Computed values

Ga₂LaGe₂ (space group I4/mmm) / DFT (PBE) / net spin moment: 0.00 μ_B/atom
Ba₃SiTeS₄ (space group I4/mcm) / HSEsol / calculated band gap: 2.81 eV
CuYBaS₃ (space group Cmcm) / r2SCAN meta-GGA / E_f: -1.99 eV per atom
Ni₂MnMg (space group Fm3̄m) / r2SCAN meta-GGA / density: 6.36 g/cm³ / energy relative to the most stable decomposition products: 17 meV per atom / E_coh: 3.77 eV per atom / D(E_F): 0.20 per eV per atom
aluminum oxide (Al₂O₃) (space group Cmc2₁) / r2SCAN meta-GGA / E_f: -3.21 eV per atom [measured: Al2O3 (corundum, R-3c): formation enthalpy -1675.7 kJ/mol, or -3.4735 eV/atom (single crystal, 298.15 K, combustion calorimetry)]
V₂Rb₇Cl₁₁ (space group C2/m) / r2SCAN+U / density: 3.10 g/cm³ / energy relative to the most stable decomposition products: 45 meV per atom
Al₂Be₂O₅ (space group C2/m) / DFT (PBE) / net spin moment: 0.00 μ_B/atom
lanthanum beryllate (La₂Be₂O₅) (space group C2/c) / DFT (PBE) / volume: 15.4 Å3/atom
LuYCl6 (space group P312) / r2SCAN0 / calculated lowest direct bandgap: 7.57 eV / density: 3.12 g/cm³
RbOH·2H2O (space group I4mm) / r2SCAN+rVV10 / bulk modulus B: 26 GPa / shear modulus G: 10 GPa / modulus of elasticity: 26 GPa
PtCs₄I₂ (space group Fd3̄m) / DFT (PBE) / volume: 65.4 Å3/atom
LiMn2CuAs2 (space group P4222) / r2SCAN meta-GGA / calculated lowest direct bandgap: 0.85 eV
cubic spinel nickel manganite / r2SCAN meta-GGA / net spin moment: 0.86 μ_B/atom [measured: saturation moment per atom 0.25 μB (spinel)]
Ru₆ZrLuB (space group F4̄3m) / r2SCAN meta-GGA / net spin moment: 0.00 μ_B/atom
SnTlCd₂K (space group P4/nmm) / r2SCAN meta-GGA / net spin moment: 0.00 μ_B/atom
Co₂Sr₃N₃ (space group I4/mmm) / r2SCAN meta-GGA / density: 4.87 g/cm³ / energy relative to the most stable decomposition products: -12 meV per atom / E_coh: 4.31 eV per atom / D(E_F): 0.32 per eV per atom
CuMgLi₃N₂ (space group Imma) / HSE06 hybrid DFT / volume: 11.2 Å3/atom
CdPt₂La₂ (space group P4/mbm) / the RPA on formation and cohesion (on PBEsol's orbitals) / energy of formation from the elements within the RPA: -0.95 eV per atom
M′-type samarium tantalate / r2SCAN meta-GGA / E_f: -3.54 eV per atom
Co₆Re₆Si (space group R3̄m) / r2SCAN meta-GGA / volume: 12.1 Å3/atom
Cr2VO6 (space group P42/mnm) / r2SCAN+U+rVV10 / density: 4.84 g/cm³ / D(E_F): 0.156 per eV per atom
Cd₂Mg₂TeS₃ (space group Pmc2₁) / HSE06 hybrid DFT / calculated lowest direct bandgap: 1.92 eV
Be₅B₂F₁₆ (space group C2) / r2SCAN meta-GGA / density: 2.41 g/cm³ / energy relative to the most stable decomposition products: 14 meV per atom / E_coh: 5.29 eV per atom
TaNSe (space group R-3m) / r2SCAN+rVV10 / density: 9.18 g/cm³ / energy relative to the most stable decomposition products: -72 meV per atom / E_coh: 6.44 eV per atom